Crystal	Symmetry	System	Method	Remark	Result
Ba2OsHO6	Cm	neutral O vacancy (site 5 of 5), 30-atom cell	WC	not the ground state	total spin moment ms of the cell 3 Bohr magnetons; highest spin magnetic moment among all atomic sites 0.985 Bohr magnetons
Fe2IrCo2NiGa2	P-4m2	neutral Ni-on-Ga antisite, 32-atom cell	BEEF-vdW	doubtful	total spin moment ms of the cell 35.45 Bohr magnetons